Task: estimate the DFT-r2SCAN result for Pd5Au6Sn (space group Immm).
Answer: σ_abs/V for a small spherical nanoparticle in water at λ = 400–700 nm 22 μm²/μm³ and σ_abs/V for a small spherical nanoparticle in water at λ = 700–1350 nm 4.6 μm²/μm³

Task: estimate the DFT-r2SCAN result for Zr4Co3Ga16 (space group P4/mmm).
Answer: reflectivity for light of wavelength 450 nm 51 %, reflectivity for light of wavelength 550 nm 52 %, reflectivity for light of wavelength 633 nm 56 % and reflectivity for light of wavelength 650 nm 56 %

Task: estimate the DFT-r2SCAN result for HfSnGe2O7 (space group C2).
Answer: enthalpy of formation -2.21 eV atom⁻¹

Q: What does DFT-r2SCAN give for Ca2Pt4Ga3Sn (space group P-4m2)?
A: The product of resistivity and electron mean free path along the least favourable axis is 36.4 ×10⁻¹⁶ Ω m².

Q: What does DFT-r2SCAN give for NbV5Mo2 (space group I4/mmm)?
A: The ε_1 at 633 nm is -1.1 and the optical dielectric constant (imaginary part, 633 nm) is 27.

Q: What does DFT-r2SCAN give for double perovskite LiSm2IrO6 (remark: 4f levels left out; 4f moments left out)?
A: The dE_g/dP is -3.5 meV/GPa, the calculated dE_g/d ln V is 0.45 eV, the calculated logarithmic volume derivative of the minimum direct bandgap is 0.45 eV, the log-log slope of magnetic moment versus volume is 0.23 and the K is 131 GPa.

Task: estimate the DFT-r2SCAN result for Y8CO4N3 (space group R-3m).
Answer: V_zz(C) 0.29 ×10²¹ V/m², EFG asymmetry parameter η at the C site 0.00, V_zz(N) 0.68 ×10²¹ V/m², EFG asymmetry parameter η at the N site 0.81, absolute value of the nuclear quadrupole coupling constant of nitrogen 0.334 MHz and position of the highest-frequency peak in the nitrogen NQR spectrum 0.318 MHz

Task: estimate the DFT-r2SCAN result for Ti4AgAu (space group P4/mmm).
Answer: calculated band gap 0.00 eV

Q: What does DFT-r2SCAN give for NbFeRh6 (space group P4/mmm)?
A: The reflectivity for light of wavelength 450 nm is 69 %, the reflectivity for light of wavelength 550 nm is 68 %, the reflectivity for light of wavelength 633 nm is 68 % and the reflectivity for light of wavelength 650 nm is 68 %.

Task: estimate the DFT-r2SCAN result for Li4LaCu3F12 (space group Im-3).
Answer: mean atomic volume 10.3 A^3/atom

Task: estimate the DFT-HSE06 result for Ba3DyRhO6 (space group R-3c) (remark: 4f levels left out).
Answer: calculated band gap 3.84 eV

Q: What does r2SCAN+U+rVV10 give for Na3Li3MnI8 (space group R-3m)?
A: The electron mass m* in the basal (ab) plane is 2.3 m_e and the effective electron mass in the c direction is 2.8 m_e.

Q: What does r2SCAN+rVV10 give for HfCl4 (space group C2/c)?
A: The atomization energy per atom with SOC is 4.45 eV atom⁻¹.
As measured, HfCl4 (P2/c) has a cohesive energy of 4.33 eV per atom (heats of formation).

Q: What does DFT-r2SCAN give for Na3RhPu3S8 (space group R-3m)?
A: The μ_0M_s is 0.46 T and the P(E_F) is 100 %.

Q: What does DFT-r2SCAN give for Rh5Ir4Zn (space group P4/mmm)?
A: The N(E_F) with SOC is 1.02 per eV per atom and the atomization energy per atom with SOC is 5.42 eV atom⁻¹.

Q: What does DFT-r2SCAN give for Ca2Cu2Si3 (space group Cmcm)?
A: The shear modulus μ is 58.1 GPa, the modulus of elasticity in tension is 141 GPa, the Poisson coefficient is 0.22, the ρ is 3.87 g cm⁻³, the K is 82.5 GPa and the elastic anisotropy index Aᵁ is 0.07.